Computed values

Within PBEsol, an Al-for-Sc substitution (Al_Sc) (site 1 of 2) in YSc2N3 (Pmmn) (1 out of 8) is found to have a substitution energy of 2.50 eV.

Within PET-MAD-S 1.6 (machine-learned potential), a Pb-for-Sn substitution (Pb_Sn) (site 3 of 3) in SnSi3 (Pm) (1 out of 6) is found to have a substitution energy of 0.58 eV.

Within LDA, an In-for-Ta substitution (In_Ta) in B1 TaC (1 out of 27) (remark: doubtful: it includes the strain energy of another functional's geometry) is found to have a substitution energy of 5.10 eV.

Within PBEsol, a F-for-O substitution (F_O) (next to 2 Ir and 1 Ru) in RuIrO4 (Cmmm) (1 out of 16) is found to have a substitution energy of 0.28 eV.

An Ag-for-Hg substitution (Ag_Hg) in velikite (Cu2HgSnS4) (1 out of 4) was studied in PET-OMAD-S (machine-learned potential), where its substitution energy equals 0.11 eV.

Within PET-OMat-S (machine-learned potential), a Sn-for-Bi substitution (Sn_Bi) in CsKPb2Bi2 (Cm) (1 out of 12) is found to have a substitution energy of 0.29 eV.

Li substituting for Zn (site 2 of 3) in CdZnSSe (Pmm2) (1 in 6) was studied in HSE06, where its substitution energy equals 0.93 eV.

Zn substituting for Ag (site 1 of 2) in BeAg2SiSe4 (I-4) (1 in 10) was studied in PBEsol, where its substitution energy equals 0.71 eV.

A vanadium-for-Ru substitution in pyrite-type RuO2 (1 out of 8) was studied in SOGGA, where its substitution energy equals -3.12 eV.

Within HSE06, a Mn-for-Mo substitution (Mn_Mo) in TiTaWMo (F-43m) (1 out of 8) is found to have a substitution energy of 1.62 eV.

Within LDA, a Cd-for-Zn substitution (Cd_Zn) in AgZnGa (I4mm) (1 out of 9) (remark: doubtful: it includes the strain energy of another functional's geometry) is found to have a substitution energy of 0.24 eV.

A Mo-for-Pt substitution (Mo_Pt) (next to 3 Pt and 3 Te) in mitrofanovite Pt3Te4 (R-3m) (1 out of 12) was studied in PBEsol, where its substitution energy equals 1.52 eV.

Within HSE06, a Pb-for-Ti substitution (Pb_Ti) (next to 3 C and 1 N) in Ti8C3N2 (C2/m) (1 out of 16) (remark: doubtful: it includes the strain energy of another functional's geometry) is found to have a substitution energy of 6.00 eV.

Within r2SCAN+rVV10, a N-for-O substitution (N_O) (5-fold site) in CsIO3 (Pmn21) (1 out of 18) (remark: doubtful: it includes the strain energy of another functional's geometry) is found to have a substitution energy of 4.85 eV.

Within mBEEF, an Ir-for-Co substitution (Ir_Co) (next to 3 Ga and 6 Zr) in Zr3Co2Ga4 (P-6) (1 out of 6) (remark: doubtful: it includes the strain energy of another functional's geometry) is found to have a substitution energy of -1.03 eV.

A Pd-for-Rh substitution (Pd_Rh) in RhPtCu6 (P4/mmm) (1 out of 4) was studied in HSE06, where its substitution energy equals -0.87 eV.